Simulation summary

CF (P$\bar{3}$m1, #164) by the study of doping limits (r2SCAN+rVV10, against HSE06's band edges) => E$_{F}$ − E$_{V}$ at the p-type doping limit -1.19 eV, E$_{CBM}$ − E$_{pin}$ for n-type doping 0.59 eV
Cu4In3Si4BS16 (P-4) by the study of doping limits (r2SCAN, against HSE06's band edges) => E$_{F}$ − E$_{V}$ at the p-type doping limit 1.39 eV, E$_{CBM}$ − E$_{pin}$ for n-type doping 1.64 eV, minimum of the electron and hole doping limits 1.39 eV
ordered Ge$_{0.2}$Si$_{0.8}$C (I$\bar{4}$, #82) by the study of doping limits (r2SCAN, against HSE06's band edges) => E$_{F}$ − E$_{V}$ at the p-type doping limit -0.46 eV, E$_{CBM}$ − E$_{pin}$ for n-type doping -1.73 eV, max(n-type doping limit below CBM, p-type doping limit above VBM) -0.46 eV
BeAlPSe (P3m1) by the study of doping limits (r2SCAN+rVV10, against HSE06's band edges) => E$_{F}$ − E$_{V}$ at the p-type doping limit 0.46 eV, E$_{CBM}$ − E$_{pin}$ for n-type doping 0.98 eV, minimum of the electron and hole doping limits 0.46 eV
CdGeN$_{2}$ (I$\bar{4}$2d, #122) by the study of doping limits (r2SCAN, against HSE06's band edges) => E$_{F}$ − E$_{V}$ at the p-type doping limit 1.17 eV, E$_{CBM}$ − E$_{pin}$ for n-type doping -1.24 eV, minimum of the electron and hole doping limits -1.24 eV
CuZn$_{2}$InS$_{4}$ (I$\bar{4}$, #82) by the study of doping limits (r2SCAN, against HSE06's band edges) => E$_{F}$ − E$_{V}$ at the p-type doping limit 0.43 eV, E$_{CBM}$ − E$_{pin}$ for n-type doping 0.38 eV, minimum of the electron and hole doping limits 0.38 eV
ordered AlSb$_{0.5}$As$_{0.5}$ (I$\bar{4}$2d, #122) by the study of doping limits (r2SCAN+rVV10, against HSE06's band edges) => E$_{F}$ − E$_{V}$ at the p-type doping limit -0.41 eV, E$_{CBM}$ − E$_{pin}$ for n-type doping -0.29 eV, minimum of the electron and hole doping limits -0.41 eV
LiLaTe$_{2}$ (P3m1, #156) by the study of doping limits (r2SCAN+rVV10, against HSE06's band edges) => E$_{F}$ − E$_{V}$ at the p-type doping limit 1.24 eV, E$_{CBM}$ − E$_{pin}$ for n-type doping -0.17 eV, minimum of the electron and hole doping limits -0.17 eV
Ag2CdGeS4 (Pc) by the study of doping limits (r2SCAN, against HSE06's band edges) => E$_{F}$ − E$_{V}$ at the p-type doping limit 0.42 eV, E$_{CBM}$ − E$_{pin}$ for n-type doping 0.38 eV, minimum of the electron and hole doping limits 0.38 eV
RbYSeS (R3m) by the study of doping limits (r2SCAN, against HSE06's band edges) => E$_{F}$ − E$_{V}$ at the p-type doping limit -0.14 eV, E$_{CBM}$ − E$_{pin}$ for n-type doping -0.75 eV, max(n-type doping limit below CBM, p-type doping limit above VBM) -0.14 eV
RhTaO$_{4}$ (P2, #3) by the study of doping limits (r2SCAN, against HSE06's band edges) => E$_{F}$ − E$_{V}$ at the p-type doping limit 1.11 eV, E$_{CBM}$ − E$_{pin}$ for n-type doping 1.40 eV, minimum of the electron and hole doping limits 1.11 eV
CdAs2 (I4122) by the study of doping limits (r2SCAN, against HSE06's band edges) => E$_{F}$ − E$_{V}$ at the p-type doping limit 0.03 eV, E$_{CBM}$ − E$_{pin}$ for n-type doping -0.43 eV
AcP (Fm$\bar{3}$m, #225) by the study of doping limits (r2SCAN, against HSE06's band edges) => E$_{F}$ − E$_{V}$ at the p-type doping limit -0.19 eV, E$_{CBM}$ − E$_{pin}$ for n-type doping -2.39 eV
BaYCuTe$_{3}$ (Cmcm, #63) by the study of doping limits (r2SCAN+rVV10, against HSE06's band edges) => E$_{F}$ − E$_{V}$ at the p-type doping limit -0.34 eV, E$_{CBM}$ − E$_{pin}$ for n-type doping 0.32 eV
Ac$_{2}$ZnO$_{4}$ (P4$_{2}$/ncm, #138) by the study of doping limits (r2SCAN, against HSE06's band edges) => E$_{F}$ − E$_{V}$ at the p-type doping limit -0.20 eV
MgIn2O4 (P4122) by the study of doping limits (r2SCAN, against HSE06's band edges) => E$_{F}$ − E$_{V}$ at the p-type doping limit 2.01 eV, E$_{CBM}$ − E$_{pin}$ for n-type doping -0.76 eV
HfZr$_{2}$Al$_{12}$C$_{12}$ (P$\bar{3}$1m, #162) by the study of doping limits (r2SCAN, against HSE06's band edges) => E$_{F}$ − E$_{V}$ at the p-type doping limit 0.17 eV, E$_{CBM}$ − E$_{pin}$ for n-type doping -1.41 eV
Ti2Ru4SnGe (I41/amd) by the study of doping limits (r2SCAN, against HSE06's band edges) => E$_{F}$ − E$_{V}$ at the p-type doping limit -1.82 eV, E$_{CBM}$ − E$_{pin}$ for n-type doping 0.31 eV
LiMg$_{2}$Al$_{9}$Sb$_{8}$Te$_{4}$ (I222, #23) by the study of doping limits (r2SCAN+rVV10, against HSE06's band edges) => E$_{F}$ − E$_{V}$ at the p-type doping limit 0.86 eV, E$_{CBM}$ − E$_{pin}$ for n-type doping 0.65 eV, minimum of the electron and hole doping limits 0.65 eV
LuIn$_{3}$O$_{6}$ (I2$_{1}$2$_{1}$2$_{1}$, #24) by the study of doping limits (r2SCAN, against HSE06's band edges) => E$_{F}$ − E$_{V}$ at the p-type doping limit 1.00 eV, E$_{CBM}$ − E$_{pin}$ for n-type doping -1.42 eV
PbTeO$_{3}$ (C2/c, #15) by the study of doping limits (r2SCAN, against HSE06's band edges) => E$_{F}$ − E$_{V}$ at the p-type doping limit 1.52 eV
CaTbAlTe$_{4}$ (Pnma, #62) by the study of doping limits (r2SCAN+rVV10, against HSE06's band edges) => E$_{F}$ − E$_{V}$ at the p-type doping limit 0.76 eV, E$_{CBM}$ − E$_{pin}$ for n-type doping 0.45 eV, minimum of the electron and hole doping limits 0.45 eV
SrBi$_{2}$O$_{6}$ (P$\bar{3}$1m, #162) by the study of doping limits (r2SCAN, against HSE06's band edges) => E$_{F}$ − E$_{V}$ at the p-type doping limit 1.93 eV, E$_{CBM}$ − E$_{pin}$ for n-type doping -1.12 eV
Mg$_{3}$Ta$_{4}$O$_{12}$F$_{2}$ (P2$_{1}$/c, #14) by the study of doping limits (r2SCAN, against HSE06's band edges) => E$_{F}$ − E$_{V}$ at the p-type doping limit 1.63 eV, E$_{CBM}$ − E$_{pin}$ for n-type doping 0.78 eV
MgSnN$_{2}$ (P$\bar{4}$m2, #115) by the study of doping limits (r2SCAN+rVV10, against HSE06's band edges) => E$_{F}$ − E$_{V}$ at the p-type doping limit 1.28 eV, E$_{CBM}$ − E$_{pin}$ for n-type doping -0.92 eV
KSc3In2Se6 (Cmcm) by the study of doping limits (r2SCAN+rVV10, against HSE06's band edges) => E$_{F}$ − E$_{V}$ at the p-type doping limit -0.56 eV, E$_{CBM}$ − E$_{pin}$ for n-type doping 1.02 eV
NaLuSc$_{2}$In$_{2}$Se$_{6}$ (Cmcm, #63) by the study of doping limits (r2SCAN+rVV10, against HSE06's band edges) => E$_{F}$ − E$_{V}$ at the p-type doping limit -0.44 eV, E$_{CBM}$ − E$_{pin}$ for n-type doping 1.01 eV
NiAs-type MgSe by the study of doping limits (r2SCAN+rVV10, against HSE06's band edges) => E$_{F}$ − E$_{V}$ at the p-type doping limit -0.25 eV, E$_{CBM}$ − E$_{pin}$ for n-type doping 0.40 eV, max(n-type doping limit below CBM, p-type doping limit above VBM) 0.40 eV
PtIn$_{2}$O$_{4}$ (P2$_{1}$/c, #14) by the study of doping limits (r2SCAN+rVV10, against HSE06's band edges) => E$_{F}$ − E$_{V}$ at the p-type doping limit 0.30 eV, E$_{CBM}$ − E$_{pin}$ for n-type doping 0.17 eV
NaSb$_{3}$O$_{8}$ (P2$_{1}$/c, #14) by the study of doping limits (r2SCAN, against HSE06's band edges) => E$_{F}$ − E$_{V}$ at the p-type doping limit 1.66 eV, E$_{CBM}$ − E$_{pin}$ for n-type doping -0.90 eV
K$_{2}$CuVSe$_{4}$ (Fddd, #70) by the study of doping limits (r2SCAN+rVV10, against HSE06's band edges) => E$_{F}$ − E$_{V}$ at the p-type doping limit -0.42 eV, E$_{CBM}$ − E$_{pin}$ for n-type doping -0.15 eV
Ag$_{2}$MgHfO$_{4}$ (C2/c, #15) by the study of doping limits (r2SCAN, against HSE06's band edges) => E$_{F}$ − E$_{V}$ at the p-type doping limit 0.40 eV, E$_{CBM}$ − E$_{pin}$ for n-type doping 1.56 eV